Computed values

Task: estimate the r²SCAN+rVV10 result for SrMn2P2 (space group I4/mmm).
Answer: bulk modulus 58 GPa